Formula & Symmetry & System & Theory & Quadrupole splitting (QS) at the Au site [mm/s] & Electric field gradient V$_{zz}$ at Au [×10²¹ V/m²] & Asymmetry parameter of the electric field gradient at Au \\
\hline
Sr$_{5}$AgAu$_{2}$ & I4/mcm & 197Au Mössbauer resonance & r²SCAN & -1.04 & -9.77 & 0.06 \\